DFT results

La2PdSe3 in Pnma by r²SCAN+rVV10 => hole mass (along b) 0.81 m_e, hole mass (along a) 2.1 m_e, hole mass (along c) 3.0 m_e
Lu2MnO2Se2 in P-4m2 by r2SCAN meta-GGA => quadrupole coupling size (Mn) 16.1 MHz, highest NQR line (Mn) 4.83 MHz, field gradient Vzz (Se) 7.68 ×10²¹ V/m², field gradient's asymmetry (Se) 0.74
RbMnPuBr6 in P-31c by r²SCAN+U => largest spin moment within a sphere 4.81 μB
TlLuS2 in P63/mmc by r²SCAN+rVV10 => nearest neighbours (Lu–S) 2.68 Å, nearest neighbours (Tl–S) 3.20 Å
AgMg2Nb2O8 in P-1 by r2SCAN meta-GGA => elastic constant (C11) 245 GPa, elastic constant (C12) 92.2 GPa, elastic constant (C13) 95.1 GPa, elastic constant (C22) 187 GPa, elastic constant (C23) 86.3 GPa, elastic constant (C33) 191 GPa
SrScBS4 in P21/m by HSE06 hybrid DFT => theoretical band gap 2.24 eV
CsCaTiF6 in C2/m by r²SCAN+U shifted to the HSE06 gap => refractive index at long wavelengths 1.46, electronic permittivity 2.13, refractive index at 589 nm 1.48, birefringence at long wavelengths 0.018, birefringence at 589 nm 0.037, Abbe number 32
K4V(CN)6 in P21/c by r²SCAN shifted to the HSE06 gap => onset of direct absorption at 1 per μm 3.24 eV, theoretical onset above band gap 0.31 eV, onset of direct absorption at 10 per μm 4.99 eV, direct absorption at 589 nm 0.00 per μm, efficiency of an ideal solar cell 0.5 μm thick by direct absorption 0.7 %
InSn(BF4)F2 in C2 by r²SCAN+rVV10 => electron mass within layers 1.1 m_e, electron density of states mass 1.9 m_e, effective density of conduction states at 300 K 6.5e+19 per cm³, distance to the next conduction band 0.97 eV, hole mass 1.0 m_e, hole mass within layers 2.5 m_e
Al(NO3)(SeO4)·7H2O in P-1 by r²SCAN+rVV10 => hole mass (at 4° from b) 34 m_e
Na6HgCl8 in Fm-3m by HSE06 hybrid DFT => theoretical least direct gap 4.00 eV, theoretical band gap with spin-orbit coupling 3.97 eV, theoretical least direct gap with spin-orbit coupling 3.97 eV
NH4VO(PO4)·H2O in P21 by r²SCAN+U+rVV10 => other spins edge below the valence band top 1.42 eV, other spins edge above the conduction band bottom 0.73 eV
C10H16CaCuO10 in P-1 by r²SCAN+rVV10 => electron density of states mass 17 m_e, effective density of conduction states at 300 K 1.7e+21 per cm³, distance to the next conduction band of its spin 0.00 eV, distance to the conduction bottom of the other spin 2.12 eV, hole density of states mass 13 m_e, effective density of valence states at 300 K 1.2e+21 per cm³
RbPtUTe3 in Cmcm by r²SCAN+rVV10 => band centre from the Fermi level (filled shells, U 5f) -0.65 eV, electrons per atom (filled shells, Te 5s) 1.7, band centre from the Fermi level (filled shells, Te 5s) -11.12 eV, electrons per atom (filled shells, Te 5p) 4.3, band centre from the Fermi level (filled shells, Te 5p) -2.71 eV
KCr(PO4)F in Pna21 by r²SCAN+U => electrons per atom (filled shells, K 3p) 6.0, band centre from the valence band top (filled shells, K 3p) -12.02 eV, electrons per atom (filled shells, Cr 3d) 4.0, band centre from the valence band top (filled shells, Cr 3d) -2.53 eV, electrons per atom (filled shells, P 3p) 1.0, band centre from the valence band top (filled shells, P 3p) -5.71 eV
PdV3O9 in C2/c by r2SCAN meta-GGA => bulk over shear modulus 1.66, longitudinal sound speed 4.36 km/s, transverse sound speed 2.52 km/s, mean sound speed 2.80 km/s, Debye temperature 335 K, minimum lattice thermal conductivity 0.85 W/(m K)
Rb4In2S5 in P-1 by r²SCAN+SOC => valence spin splitting 0.00 meV, valence spin splitting coefficient α 0.00 eV Å, conduction spin splitting 0.00 meV, conduction spin splitting coefficient α 0.00 eV Å
Ca3PtAl3 in C2/m by r2SCAN meta-GGA => nearest neighbours (Pt–Al) 2.47 Å, nearest neighbours (Al–Al) 2.71 Å, nearest neighbours (Ca–Pt) 3.11 Å, nearest neighbours (Ca–Al) 3.17 Å
IO3 in P-1 by r²SCAN+rVV10 => elastic constant (C45) 2.8 GPa, elastic constant (C46) -3.0 GPa, elastic constant (C56) 2.5 GPa
Sr2Pd3Sb2 in C2/m by r2SCAN meta-GGA => interband ε2 (0.5 eV) 19, interband ε2 (0.75 eV) 18, interband ε2 (1 eV) 18, interband ε2 (1.25 eV) 15, interband ε2 (1.5 eV) 16, interband ε2 (2 eV) 12
Hf3B3C in Cmcm by r2SCAN meta-GGA => states at the Fermi level 0.25 per eV per atom
Sr3Pd4Al2 in C2/m by r2SCAN meta-GGA => elastic constant (C11) 81.0 GPa, elastic constant (C12) 41.5 GPa, elastic constant (C13) 40.2 GPa, elastic constant (C22) 114 GPa, elastic constant (C23) 47.5 GPa, elastic constant (C33) 91.9 GPa
Y2InSn2 in P4/mbm by r2SCAN meta-GGA => interband ε2 (3 eV) 15, interband ε2 (5 eV) 6.5
LaTb3Cr4O12 in Pm by r²SCAN+U => formation energy -3.22 eV/atom
Y2Cu4ZnGe3 in P-4m2 by r2SCAN meta-GGA (remark: metallic, and in good metals electrons carry most of the heat) => bulk over shear modulus 1.98, longitudinal sound speed 5.09 km/s, transverse sound speed 2.80 km/s, mean sound speed 3.12 km/s, Debye temperature 364 K, minimum lattice thermal conductivity 0.92 W/(m K)
Ba6As2SeS in P21/c by HSE06 hybrid DFT => theoretical band gap 0.41 eV
BaSrGa2Ge2 in P-3m1 by r2SCAN meta-GGA => elastic constant (C11) 115 GPa, elastic constant (C12) 21.2 GPa, elastic constant (C13) 22.1 GPa, elastic constant (C33) 78.1 GPa, elastic constant (C44) 37.7 GPa, elastic constant (C14) -8.4 GPa
Ti3TaMn8 in P3m1 by r2SCAN meta-GGA => largest spin moment within a sphere 2.87 μB
NaInGeSe4 in I-4 by r²SCAN+rVV10 shifted to the HSE06 gap => theoretical onset above band gap 0.12 eV, onset of direct absorption at 10 per μm 3.30 eV, direct absorption at 589 nm 0.00 per μm, efficiency of an ideal solar cell 0.5 μm thick by direct absorption 7.2 %
Mg2Sc3CrS8 in R-3m by r2SCAN meta-GGA => bulk modulus 77 GPa
Sn6GeF16 in C2/c by r²SCAN+rVV10 shifted to the HSE06 gap => refractive index at long wavelengths 1.77, electronic permittivity 3.15, refractive index at 589 nm 1.82, birefringence at long wavelengths 0.047, birefringence at 589 nm 0.056, Abbe number 26
BaUP2S8 in P42/mbc by r²SCAN+rVV10 => volume 25.4 Å³/atom